Simulation summary

Crystal & Symmetry & Case & Functional & Computed E$_{g}$ [eV] \\
\hline
Mg2Pb3S3Se2 & Imm2 & - & HSE06 & 1.05 \\
rhombohedral Ga$_{5}$Al$_{2}$As$_{4}$P$_{3}$ & R3m & - & r2SCAN & 1.50 \\
monoclinic Ti$_{2}$V$_{2}$Si$_{2}$C & Cm & at p = 12 GPa & r2SCAN & 0.00 \\
monoclinic Sn$_{2}$Ge$_{2}$SeTe$_{3}$ & Pm & - & r2SCAN0 & 1.48 \\
Na2O & P-3m1 & - & HSE06 & 1.63 \\
Ge3S2Te4 & P3m1 & +1% biaxial strain in the (0001) plane & HSE06 & 0.00 \\
trigonal MgHfN$_{2}$ & P3m1 & - & rMGGAC & 3.04 \\
rhombohedral Ti$_{7}$Mo$_{6}$ & R$\bar{3}$m & +0.75% (0001) biaxial strain & r2SCAN & 0.00 \\
Ti4TaCrSi4 & P3m1 & - & HSE06 & 0.00 \\
monoclinic Na$_{2}$PdO$_{3}$ & C2/m & - & QSGW & 3.58 \\
TiSe & P-6m2 & - & PBEsol & 0.00 \\
orthorhombic TaRh$_{3}$Co$_{3}$Al & Amm2 & - & r2SCAN & 0.00 \\